{"compound": "Zr3Si3N8", "space_group": "R3", "system": "neutral N vacancy (next to 3 Si), 28-atom cell", "method": "r2SCAN0", "remark": "doubtful: the k-mesh, or the interpolation on it, may be too coarse", "calculated largest energy gap near the Fermi level [eV]": 1.911, "cell spin magnetic moment [μ_B]": 0.499, "maximum local spin moment [μ_B]": 0.044}
{"compound": "WMoSe3Te", "space_group": "P3m1", "method": "SCAN", "calculated largest energy gap near the Fermi level [eV]": 0.796, "calculated energy separation between the highest filled and lowest empty states [eV]": 0.796}